When ZrO2 in P42/nmc is calculated with PBE, the mean electron mass is 0.82 m_e.
When GeLu2TiO6 in R3 is calculated with optB88-vdW, the mean electron mass is 1.87 m_e.
We ran PBE on Na3YIn2S6 in C2/m (remark: doubtful) and found that its mean electron mass is 0.59 m_e.
When ordered Sc0.5Al0.5BN2 in P3m1 is calculated with PBE, the mean electron mass is 1.17 m_e.
We ran GFN1-xTB (tight binding) on SnSi5C6 in Cm and found that its mean electron mass is 0.44 m_e.
When anti-Ruddlesden-Popper Ca4Sb2O is calculated with PBE, the mean electron mass is 0.22 m_e.
When ordered K0.5Na0.5NbO3 in R3 is calculated with PBE, the mean electron mass is 0.88 m_e.
We ran r2SCAN on a 2D sheet of 2H-MoTe2 (3L) and found that its mean electron mass is 0.52 m_e.